When Sc(N(CH3)2)3 + H → Sc(CH3NCH2)(N(CH3)2)2 + H2 (gas-phase abstraction) is calculated with ωB97M-V//ωB97X-D3(BJ), the Eckart tunneling factor at the highest transition state (100 °C) is 1, the Eckart tunneling factor at the highest transition state (200 °C) is 1, the Eckart tunneling factor at the highest transition state (300 °C) is 1 and the Eckart tunneling factor at the highest transition state (400 °C) is 1. We ran ωB97M-V//ωB97X-D3(BJ) on the reaction of Al(CH3)2Cl with H2O2 to form Al(CH3)(OOH)Cl and CH4 in the gas phase and found that its Eckart tunneling factor at the highest transition state (100 °C) is 1, its Eckart tunneling factor at the highest transition state (200 °C) is 1, its Eckart tunneling factor at the highest transition state (300 °C) is 1 and its Eckart tunneling factor at the highest transition state (400 °C) is 1. When the reaction of ReF6 with HCl to form ReClF5 and HF in the gas phase is calculated with ωB97M-V//ωB97X-D3(BJ), the Eckart tunneling factor at the highest transition state (100 °C) is 1.3, the Eckart tunneling factor at the highest transition state (200 °C) is 1.2, the Eckart tunneling factor at the highest transition state (300 °C) is 1.1 and the Eckart tunneling factor at the highest transition state (400 °C) is 1.1. When the reaction of HfI4 with HBr to form HfBrI3 and HI in the gas phase is calculated with ωB97M-V//ωB97X-D3(BJ), the Eckart tunneling factor at the highest transition state (100 °C) is 1.1, the Eckart tunneling factor at the highest transition state (200 °C) is 1.1, the Eckart tunneling factor at the highest transition state (300 °C) is 1 and the Eckart tunneling factor at the highest transition state (400 °C) is 1. We ran ωB97M-V//ωB97X-D3(BJ) on gas-phase ligand exchange between IrCl(CO)3 and SiH2I2 to form IrI(CO)3 and SiH2ClI and found that its Eckart tunneling factor at the highest transition state (100 °C) is 1, its Eckart tunneling factor at the highest transition state (200 °C) is 1, its Eckart tunneling factor at the highest transition state (300 °C) is 1 and its Eckart tunneling factor at the highest transition state (400 °C) is 1. We ran ωB97M-V//ωB97X-D3(BJ) on the gas-phase silylation reaction MoO2I2 + SiHCl3 → MoO2(SiCl3)I + HI and found that its Eckart tunneling factor at the highest transition state (100 °C) is 1.1, its Eckart tunneling factor at the highest transition state (200 °C) is 1, its Eckart tunneling factor at the highest transition state (300 °C) is 1 and its Eckart tunneling factor at the highest transition state (400 °C) is 1. When the gas-phase protolysis TaH2Cp2I + HI → TaHCp2I2 + H2 is calculated with ωB97M-V//ωB97X-D3(BJ), the Eckart tunneling factor at the highest transition state (100 °C) is 1, the Eckart tunneling factor at the highest transition state (200 °C) is 1, the Eckart tunneling factor at the highest transition state (300 °C) is 1 and the Eckart tunneling factor at the highest transition state (400 °C) is 1. When the reaction of BBr3 with CH3SH to form BBr2SCH3 and HBr in the gas phase is calculated with ωB97M-V//ωB97X-D3(BJ), the Eckart tunneling factor at the highest transition state (100 °C) is 1.9, the Eckart tunneling factor at the highest transition state (200 °C) is 1.5, the Eckart tunneling factor at the highest transition state (300 °C) is 1.3 and the Eckart tunneling factor at the highest transition state (400 °C) is 1.2. We ran ωB97M-V//ωB97X-D3(BJ) on the gas-phase abstraction TaH3Cp2 + CH3 → TaH2Cp2 + CH4 and found that its Eckart tunneling factor at the highest transition state (100 °C) is 1, its Eckart tunneling factor at the highest transition state (200 °C) is 1, its Eckart tunneling factor at the highest transition state (300 °C) is 1 and its Eckart tunneling factor at the highest transition state (400 °C) is 1. We ran ωB97M-V//ωB97X-D3(BJ) on the gas-phase ligand transfer Zr(N(CH3)2)4 + Si2H6 -> ZrH(N(CH3)2)3 + CH3N(CH3)SiH2SiH3 and found that its Eckart tunneling factor at the highest transition state (100 °C) is 1, its Eckart tunneling factor at the highest transition state (200 °C) is 1, its Eckart tunneling factor at the highest transition state (300 °C) is 1 and its Eckart tunneling factor at the highest transition state (400 °C) is 1. When the protonolysis reaction RhF6 + HN(CH3)2 → Rh(N(CH3)2)F5 + HF in the gas phase is calculated with ωB97M-V//ωB97X-D3(BJ), the Eckart tunneling factor at the highest transition state (100 °C, quartet path) is 1, the Eckart tunneling factor at the highest transition state (200 °C, quartet path) is 1, the Eckart tunneling factor at the highest transition state (300 °C, quartet path) is 1 and the Eckart tunneling factor at the highest transition state (400 °C, quartet path) is 1. We ran ωB97M-V//ωB97X-D3(BJ) on the gas-phase exchange SiH(N(CH3)2)3 + AlCl3 = SiCl(N(CH3)2)3 + AlHCl2 and found that its Eckart tunneling factor at the highest transition state (100 °C) is 1, its Eckart tunneling factor at the highest transition state (200 °C) is 1, its Eckart tunneling factor at the highest transition state (300 °C) is 1 and its Eckart tunneling factor at the highest transition state (400 °C) is 1. We ran ωB97M-V//ωB97X-D3(BJ) on the gas-phase protolysis MoO2BrI + HI → MoO2I2 + HBr and found that its Eckart tunneling factor at the highest transition state (100 °C) is 1.2, its Eckart tunneling factor at the highest transition state (200 °C) is 1.1, its Eckart tunneling factor at the highest transition state (300 °C) is 1.1 and its Eckart tunneling factor at the highest transition state (400 °C) is 1.1. We ran ωB97M-V//ωB97X-D3(BJ) on the gas-phase ligand exchange PtCl2(CO)2 + SiF4 → PtClF(CO)2 + SiClF3 and found that its Eckart tunneling factor at the highest transition state (100 °C) is 1, its Eckart tunneling factor at the highest transition state (200 °C) is 1, its Eckart tunneling factor at the highest transition state (300 °C) is 1 and its Eckart tunneling factor at the highest transition state (400 °C) is 1. When the gas-phase reaction Mo((CH3)3CN)2(N(CH3)2)2 + SiH3OH → Mo((CH3)3CNH)((CH3)3CN)(N(CH3)2)2(OSiH3) (second reactant: a molecular model of a lone silanol, in its smallest model; surface modeled: silica) is calculated with ωB97M-V//ωB97X-D3(BJ), the Eckart tunneling factor at the highest transition state (100 °C) is 2.4, the Eckart tunneling factor at the highest transition state (200 °C) is 1.7, the Eckart tunneling factor at the highest transition state (300 °C) is 1.5 and the Eckart tunneling factor at the highest transition state (400 °C) is 1.3. When the gas-phase ligand exchange Rh(Me-amd)(CO)2 + GeH4 → RhH(CO)2 + GeH3N(C(CH3)(NCH3))(CH3) (Me-amd: N,N'-dimethylacetamidinate) is calculated with ωB97M-V//ωB97X-D3(BJ), the Eckart tunneling factor at the highest transition state (100 °C) is 1, the Eckart tunneling factor at the highest transition state (200 °C) is 1, the Eckart tunneling factor at the highest transition state (300 °C) is 1 and the Eckart tunneling factor at the highest transition state (400 °C) is 1. We ran ωB97M-V//ωB97X-D3(BJ) on the bimolecular oxidative-addition reaction between RhH(CO)3(g) and CH3OH(g) producing RhH2(CH3O)(CO)3(g) and found that its Eckart tunneling factor at the highest transition state (100 °C) is 3.1, its Eckart tunneling factor at the highest transition state (200 °C) is 1.9, its Eckart tunneling factor at the highest transition state (300 °C) is 1.5 and its Eckart tunneling factor at the highest transition state (400 °C) is 1.4. When gas-phase ligand exchange between VOCl3 and SiH2Cl2 to form VH(O)Cl2 and SiHCl3 is calculated with ωB97M-V//ωB97X-D3(BJ), the Eckart tunneling factor at the highest transition state (100 °C) is 1, the Eckart tunneling factor at the highest transition state (200 °C) is 1, the Eckart tunneling factor at the highest transition state (300 °C) is 1 and the Eckart tunneling factor at the highest transition state (400 °C) is 1. We ran ωB97M-V//ωB97X-D3(BJ) on gas-phase ligand exchange between RhHCl2 and SiH4 to form RhH2Cl and SiH3Cl and found that its Eckart tunneling factor at the highest transition state (100 °C, triplet path) is 1.1, its Eckart tunneling factor at the highest transition state (200 °C, triplet path) is 1, its Eckart tunneling factor at the highest transition state (300 °C, triplet path) is 1 and its Eckart tunneling factor at the highest transition state (400 °C, triplet path) is 1. We ran ωB97M-V//ωB97X-D3(BJ) on the gas-phase protolysis WHCp2I + HI → WCp2I2 + H2 and found that its Eckart tunneling factor at the highest transition state (100 °C) is 1.2, its Eckart tunneling factor at the highest transition state (200 °C) is 1.1, its Eckart tunneling factor at the highest transition state (300 °C) is 1.1 and its Eckart tunneling factor at the highest transition state (400 °C) is 1.1. We ran ωB97M-V//ωB97X-D3(BJ) on gas-phase ligand exchange between GeCl4 and GeH4 to form GeHCl3 and GeH3Cl and found that its Eckart tunneling factor at the highest transition state (100 °C) is 1.1, its Eckart tunneling factor at the highest transition state (200 °C) is 1, its Eckart tunneling factor at the highest transition state (300 °C) is 1 and its Eckart tunneling factor at the highest transition state (400 °C) is 1. We ran ωB97M-V//ωB97X-D3(BJ) on the gas-phase silylation reaction RuOF4 + SiH2Cl2 → RuO(SiHCl2)F3 + HF and found that its Eckart tunneling factor at the highest transition state (100 °C) is 3, its Eckart tunneling factor at the highest transition state (200 °C) is 1.9, its Eckart tunneling factor at the highest transition state (300 °C) is 1.5 and its Eckart tunneling factor at the highest transition state (400 °C) is 1.3. We ran ωB97M-V//ωB97X-D3(BJ) on the gas-phase protolysis Pt(CH3)3Cp + HI → Pt(CH3)2CpI + CH4 and found that its Eckart tunneling factor at the highest transition state (100 °C) is 1.7, its Eckart tunneling factor at the highest transition state (200 °C) is 1.4, its Eckart tunneling factor at the highest transition state (300 °C) is 1.2 and its Eckart tunneling factor at the highest transition state (400 °C) is 1.2. When the gas-phase silylation MnCp2 + SiH4 → Mn(SiH3)Cp + CpH is calculated with ωB97M-V//ωB97X-D3(BJ), the Eckart tunneling factor at the highest transition state (100 °C) is 4, the Eckart tunneling factor at the highest transition state (200 °C) is 2.3, the Eckart tunneling factor at the highest transition state (300 °C) is 1.7 and the Eckart tunneling factor at the highest transition state (400 °C) is 1.5. When the gas-phase silylation Pt(CH3)3Cp + SiH4 → Pt(SiH3)(CH3)2Cp + CH4 is calculated with ωB97M-V//ωB97X-D3(BJ), the Eckart tunneling factor at the highest transition state (100 °C) is 1, the Eckart tunneling factor at the highest transition state (200 °C) is 1, the Eckart tunneling factor at the highest transition state (300 °C) is 1 and the Eckart tunneling factor at the highest transition state (400 °C) is 1. We ran ωB97M-V//ωB97X-D3(BJ) on the gas-phase reaction MoCp2 + C6H5OH → MoH(OC6H5)Cp2 (second reactant: a molecular model of a phenolic hydroxyl; surface modeled: an oxidised carbon mask, or a resist) and found that its Eckart tunneling factor at the highest transition state (100 °C, singlet path) is 3.6, its Eckart tunneling factor at the highest transition state (200 °C, singlet path) is 2.1, its Eckart tunneling factor at the highest transition state (300 °C, singlet path) is 1.7 and its Eckart tunneling factor at the highest transition state (400 °C, singlet path) is 1.4. When gas-phase ligand exchange between W(CH3)6 and AlH3 to form WH(CH3)5 and AlH2(CH3) is calculated with ωB97M-V//ωB97X-D3(BJ) (ωB97X-V for some structures), the Eckart tunneling factor at the highest transition state (100 °C) is 1, the Eckart tunneling factor at the highest transition state (200 °C) is 1, the Eckart tunneling factor at the highest transition state (300 °C) is 1 and the Eckart tunneling factor at the highest transition state (400 °C) is 1. We ran ωB97M-V//ωB97X-D3(BJ) on the reaction of SiCl2(OH)2 with H2O to form SiCl(OH)3 and HCl in the gas phase and found that its Eckart tunneling factor at the highest transition state (100 °C) is 1, its Eckart tunneling factor at the highest transition state (200 °C) is 1, its Eckart tunneling factor at the highest transition state (300 °C) is 1 and its Eckart tunneling factor at the highest transition state (400 °C) is 1. When the gas-phase insertion Si(CH3)3(N(CH3)2) + SiHCl → CH3N(CH3)Si(CH3)2SiHClCH3 is calculated with ωB97M-V//ωB97X-D3(BJ), the Eckart tunneling factor at the highest transition state (100 °C) is 1.1, the Eckart tunneling factor at the highest transition state (200 °C) is 1, the Eckart tunneling factor at the highest transition state (300 °C) is 1 and the Eckart tunneling factor at the highest transition state (400 °C) is 1. We ran ωB97M-V//ωB97X-D3(BJ) (ωB97X-V for some structures) on the addition WOF4(g) + HF(g) → W(OH)F5(g) and found that its Eckart tunneling factor at the highest transition state (100 °C) is 2.5, its Eckart tunneling factor at the highest transition state (200 °C) is 1.7, its Eckart tunneling factor at the highest transition state (300 °C) is 1.4 and its Eckart tunneling factor at the highest transition state (400 °C) is 1.3.